Calculations on Cd<sub>2</sub>Al<sub>4</sub>Se<sub>3</sub>S<sub>5</sub> [Cm] with PET-MAD-S 1.6 (machine-learned potential) yield a transverse elastic wave velocity in the polycrystal of 2.790 km s⁻¹ and a Debye temperature derived from elastic moduli of 338.9 K.
Calculations on a (110)-oriented L21 ScCu<sub>2</sub>In surface (film 8.9 angstroms in thickness) with PBE yield an electronic DOS in a window of about ±0.2 eV centered on the Fermi energy of 0.572 states/eV per atom.
Calculations on the (110) surface of AuCuCd2Pb2 [F222] (4.8 Å film) with PET-MAD-S 1.6 (machine-learned potential) yield a γ<sub>surf</sub> of 0.62 J m-2.
Calculations on a (100)-cut slab of ZrTiSi<sub>2</sub> (~10 Å thick, indexed on the ordered crystal's axes) with r²SCAN yield an electron work function of 3.51 eV.
With PET-OMat-S (machine-learned potential), we obtain for W3Al2MoN6 [Cm] an average volume per atom of 9.9 Å3/atom.
Calculations on the (10-11) surface of AlB2-type NbB2 [P6/mmm] (8.3 Å film) with PBEsol yield an electronic DOS in a window of about ±0.2 eV centered on the Fermi energy of 0.251 states/eV per atom.
Calculations on a neutral Sb-site vacancy (V<sub>Sb</sub>) (site 2 of 2) in In<sub>2</sub>Ga<sub>4</sub>P<sub>3</sub>Sb<sub>3</sub> [Pmm2] (24-atom cell, chemical potentials of the pure elements) with PBE+D4 (remark: doubtful: it includes the strain energy of another functional's geometry) yield a ΔE<sub>f</sub> of 1.73 eV.
Calculations on a Sn dopant on an Al site (Sn<sub>Al</sub>) in Al<sub>2</sub>Cu [P-3m1] (+2% equibiaxial strain in (0001) ∥ cubic {111}, replacing 1 in every 18) with PBEsol yield an electronic DOS in a window of about ±0.4 eV centered on the Fermi energy of 0.286 states/eV per atom.